Calculated properties

Formula & Symmetry & System & Method & Result \\
\hline
PtCuAl$_2$ & Fm$\bar{3}$m & - & PBEsol & G 38 GPa; Young's modulus 106 GPa \\
Ag$_8$BeAl$_7$O$_{16}$ & R$\bar{3}$m & - & r2SCAN & mean atomic volume 10.8 A^3/atom \\
Ba$_6$Bi$_3$O & Cmc2$_1$ & - & r2SCAN+rVV10 & mean atomic volume 45.4 A^3/atom \\
NaZnHTe & P2$_1$/m & - & r2SCAN+rVV10 & magnetic moment 0.00 Bohr magnetons per atom \\
Cd(NH3)2Cl2 & C2/m & - & r2SCAN+rVV10 & ρ 2.77 g/cm^3; energy above the lowest-energy combination of other phases -60 meV/atom; E$_{coh}$ 3.24 eV atom⁻¹ \\
LiBiSe2 & Fd-3m & - & r2SCAN+rVV10 & B$_0$ 42 GPa \\
Ta$_2$W$_2$As & P4/nmm & - & r2SCAN & ρ 15.78 g/cm^3; E$_{coh}$ 7.18 eV atom⁻¹; Fermi-level density of states 0.286 per eV per atom \\
Ca$_3$V$_{12}$O$_{29}$(BO$_3$) & P1 & - & HSE06 & formation energy from the elements -2.59 eV atom⁻¹ \\
GeSi$_7$ & I$\bar{4}$2m & - & r2SCAN+rVV10 & magnetic moment 0.00 Bohr magnetons per atom \\
CsTlTi$_2$O$_5$ & Cm & point defect Al$_{Ti}$ & the study of a defect (r2SCAN, against HSE06's band edges, with one trapped carrier's self-interaction removed) & dopant formation energy at mid-gap 0.71 eV \\
Li$_3$CuAl$_2$O$_4$F$_2$ & P$\bar{3}$m1 & - & r2SCAN & ρ 3.65 g/cm^3; energy above the lowest-energy combination of other phases 74 meV/atom; E$_{coh}$ 5.14 eV atom⁻¹ \\
HfAs$_2$O$_5$ & Pbcn & start: r²SCAN & GW (G0W0@r2SCAN) & computed energy band gap 4.92 eV \\
CrAl3C3 & P63/mmc & neutral C vacancy & r2SCAN & net magnetic moment of the vacancy supercell relative to the pristine supercell 0.00 Bohr magnetons \\
ZrAl$_2$Si (112) & I4/mmm & - & r2SCAN & electron work function 4.25 eV \\
Cr3SnC6SbTe2 & P3m1 & - & r2SCAN & computed energy band gap 0.00 eV \\
CaHf$_4$O$_9$ (120) & P$\bar{1}$ & - & r2SCAN & ionization potential 6.76 eV \\
NiRh$_3$Al$_5$O (001) & P$\bar{4}$m2 & - & r2SCAN & surface energy σ 0.07 J/m² \\
HfTiN$_2$ & P6$_3$/mmc & - & r2SCAN & ρ 9.88 g/cm^3; energy above the lowest-energy combination of other phases 51 meV/atom; E$_{coh}$ 7.03 eV atom⁻¹; Fermi-level density of states 0.03 per eV per atom \\
AuIn$_3$P$_2$Te$_2$ & P$\bar{4}$m2 & - & r2SCAN+rVV10 & mean atomic volume 29.0 A^3/atom \\
Cu2Fe3S10 & P1 & (001) surface & RPBE & E$_{ads}$ of COOH (RPBE) -0.12 eV; E$_{ads}$ of HCOO (RPBE) -0.30 eV; E$_{ads}$(COOH) − E$_{ads}$(HCOO) (RPBE) 0.17 eV \\
Mn3VN4 & Pm-3m & - & r2SCAN & mean atomic volume 9.1 A^3/atom \\
KAlHfSiN4 & P21/m & - & r2SCAN+rVV10, with faces that a learned potential relaxed and DFT didn't & nanoparticle formation energy ΔE$_f$ at a size of 5 nm, using slab models relaxed only with a machine-learned interatomic potential -1.256 eV atom⁻¹ \\
Li$_3$Zn$_4$VS$_8$ & P$\bar{4}$ & - & HSE06 & computed energy band gap 1.60 eV \\
Y$_7$Sc$_4$VN$_{12}$ & Cm & - & r2SCANh & ρ 5.40 g/cm^3; energy above the lowest-energy combination of other phases 93 meV/atom \\